Computed values

orthorhombic LaSc₃N₄ [Cmmm] | PET-OMAD-S (machine-learned potential) | shear modulus (Hill average): 100.5 GPa | Young's modulus (Hill average): 251.3 GPa | Poisson's ratio (Hill average): 0.251 | longitudinal speed of sound in a polycrystal: 7.539 km/s | transverse speed of sound in a polycrystal: 4.349 km/s | elastic Debye temperature: 613.2 K
orthorhombic Pb₃F₅Cl [Cmc2₁], at a pressure of 4.5 GPa | SevenNet-l3i5 (machine-learned potential) | volume: 17.3 Å³/atom
rhombohedral ordered Ga₀.₅Al₀.₅P [R3m], (0001) plane strained biaxially by +2.4% | r2SCAN+D4 | volume: 21.0 Å³/atom
NbS₂, atomically thin sheet, strained +2% along both in-plane axes | PBE | calculated band gap: 0.00 eV
Sc2GeSiO7 [Cm] | r2SCAN+rVV10 | volume: 11.9 Å³/atom
orthorhombic FeSbO₄ [F222], (100) plane strained biaxially by +2.4% | HSE06 | calculated band gap: 3.83 eV
tetragonal Mn₃PtN [P4̄m2], (001) plane strained biaxially by -3.6% | rSCAN | calculated band gap: 0.00 eV
monoclinic B₂Nb₂SO₇ [Cm] | PBEsol | hole mass (harmonic mean over directions): 1.287 m_e